{"compound": "Hf3Co2PtGe3", "space_group": "Amm2", "method": "r2SCAN", "remark": "doubtful: the cell and its end members may not have kept one structure", "energy of mixing from HfPtGe and HfCoGe in the P-62m structure [meV/atom]": 18.30}